Crystal, System, Theory, Remark, Nuclear quadrupole coupling constant C_Q of ⁶⁷Zn [MHz]
"InGaZnO4 (amorphous, quench rate = 3 K/ps)", "Zn atom (bonded to 4 O; 3.57 Å from the defect) at an O vacancy (charge 0; the missing O was bonded to 1 Ga and 3 Zn; nearest metals Ga at 1.6 Å, Zn at 1.8 Å, Zn at 1.8 Å, Zn at 3.1 Å and Ga at 3.4 Å)", LAK on r²SCAN geometries, "such values missed their lab check; a learned potential made the glass; the sign means little, as η is near 1", 14.9